First-principles data

| formula | symmetry | theory | result |
|---|---|---|---|
| Gd2Ti4O11 | C2/c | r2SCAN meta-GGA | bulk over shear modulus 2.24; longitudinal sound speed 6.61 km/s; transverse sound speed 3.50 km/s; mean sound speed 3.91 km/s; Debye temperature 510 K; minimum lattice thermal conductivity 1.5 W/(m K) |
| La2IrGa2 | C2/m | r2SCAN meta-GGA | interband ε2 (3 eV) 13; interband ε2 (5 eV) 7.4 |
| Ti2Cu2AuZn2 | R-3m | r2SCAN meta-GGA | formation energy -0.2 eV/atom |
| Ba5Sr3Ni2 | Ibam | r2SCAN meta-GGA | formation energy 0.0 eV/atom |